First-principles data

DFT-r2SCAN gives the (10-11) surface of Zr5CoSb3 in P63/mcm (ending in Sb over Zr) a work function of 3.8 eV. DFT-r2SCAN gives a (100)-oriented surface of CaZr(AsO₄)₂ in No. 119 (outermost layer O, subsurface O and CaZrAs₂O₄, from the bulk band edges) an ionization potential of 8.2 eV. DFT-r2SCAN predicts that the interchange of one O atom and one Se atom in neodymium oxyselenide (Nd₂O₂Se) in No. 164 (charge: 0) has an energy to exchange two nearby atoms of 3.75 eV. DFT-r2SCAN gives a (012)-oriented surface of ordered TiGe₀.₅Si₀.₅ in No. 11 (outermost layer TiGeSi, subsurface Ti) a tensile surface stress averaged over directions of 2.3 N/m.